Calculated properties

Task: estimate the r²SCAN result for an O atom (bonded to 1 In and 2 Ga; 2.72 Å from the defect) at an O vacancy holding one H (charge -1; as H on metal; the missing O was bonded to 2 In and 1 Ga; nearest metals Ga at 1.7 Å, In at 1.8 Å, In at 2.2 Å, Ga at 3.1 Å and Ga at 3.4 Å) in amorphous In-Ga-Zn oxide (In:Ga:Zn = 3:2:1) (remark: such values missed their lab check; a learned potential made the glass; it may ionize in a larger cell; metals trap two of the electrons, and in HSE06 such forms are almost never as stable as charge +1).
Answer: NQCC C_Q for ¹⁷O 5.70 MHz and quadrupolar asymmetry 0.20

Q: What does TASK on r2SCAN geometries give for Si (Fd-3m) substitutionally doped with 1.5×10²¹ cm⁻³ V (3.12 at.%) (neutral dopants in a periodic supercell, undoped r2SCAN lattice parameters, without SOC) (remark: not checked against measurements; its carriers are neither clearly free nor bound)?
A: The CBM shift upon doping, with host-core alignment is 0.112 eV, the Bloch character retained by the conduction band edge is 51 %, the V contribution to the conduction band minimum is 20 % and the energy of the minority-spin conduction band edge relative to the majority-spin edge is 0.019 eV.